Simulation summary

niobium (space group Im-3m), Ir solute substituting for Nb at the screw dislocation with Burgers vector 1/2⟨111⟩, Burgers vector b = 1/2⟨111⟩, ξ = ⟨111⟩, linear defect density of 1 per 8.5 Å / PBEsol / shortest bond length of Ir at the dislocation core: 2.73 Å / Löwdin atomic charge of Ir at the dislocation core: 0.27 e / distance r from the core center, most stable site: 8.9 Å / Voronoi excess volume of its most favourable core site before segregation: -0.6 %
interstitial Ir in amorphous HfAl2O5, charge state -1, averaged over the lowest-energy site in each cell / r2SCAN (remark: this method missed its lab check; a learned potential made the glass) / distance from Ir to its nearest neighbor: 2.00 Å
Ir interstitial in hydrogenated amorphous silicon carbonitride (a-SiCN:H, 21 at.% H), charge state +1, averaged over the lowest-energy site in each cell / r2SCAN (remark: this method missed its lab check; the glass is a bond-switching model; the guest binds to a flaw of the glass in some cells) / distance from Ir to its nearest neighbor: 1.58 Å
interstitial Ir in amorphous Y2O3, charge state 0, averaged over the lowest-energy site in each cell / r2SCAN (remark: this method missed its lab check; a learned potential made the glass) / distance from Ir to its nearest neighbor: 1.94 Å